Simulation summary

Compound	Space group	System	Theory	Result
kesterite-type Cu₂MgSe₄Sn	-	Hᵢ center	the study of a defect (r²SCAN, against HSE06's band edges)	defect formation energy E_f (EF at midgap, most favorable chemical potentials) 1.48 eV
triclinic AlCaO₆TiY	P-1	Cuᵢ center	the study of a defect (r²SCAN, against HSE06's band edges)	defect formation energy E_f (EF at midgap, most favorable chemical potentials) 3.64 eV; copper interstitial defect formation energy relative to the pure element, with the Fermi level at midgap 3.64 eV
tetragonal ordered CuGa₀.₅Al₀.₅S₂	I-4	P_S center	the study of a defect (r²SCAN, against HSE06's band edges)	defect formation energy E_f (EF at midgap, most favorable chemical potentials) 0.68 eV
LiPb3SiSe4I3	P63	As on Se's site	the study of a defect (r²SCAN, against HSE06's band edges, with one trapped carrier's self-interaction removed)	defect formation energy E_f (EF at midgap, most favorable chemical potentials) 0.74 eV; acceptor PL peak energy 1.71 eV
cubic BiLu₃S₆	Ia-3	Fe_Lu center	the study of a defect (r²SCAN, against HSE06's band edges)	defect formation energy E_f (EF at midgap, most favorable chemical potentials) 0.88 eV
tetragonal AgCdLiO₄Si	I-4	Pd_Ag center	the study of a defect (r²SCAN+rVV10, against HSE06's band edges)	defect formation energy E_f (EF at midgap, most favorable chemical potentials) 2.14 eV
rhombohedral AsB	R3m	Hᵢ center	the study of a defect (r²SCAN, against HSE06's band edges, with one trapped carrier's self-interaction removed)	defect formation energy E_f (EF at midgap, most favorable chemical potentials) 2.80 eV
orthorhombic Br₃CdRb	Pnma	Se_Br center	the study of a defect (r²SCAN+rVV10, against HSE06's band edges)	defect formation energy E_f (EF at midgap, most favorable chemical potentials) 0.78 eV